{"formula": "triclinic CsGaCl3", "sg": "P-1", "case": "(010) facet, 19.9 Å slab", "xc": "DFT (PBEsol)", "average nearest-neighbor distance [Å]": 2.480, "film thickness (nucleus to nucleus) [Å]": 18.26, "minimum nearest-neighbour distance [Å]": 2.211}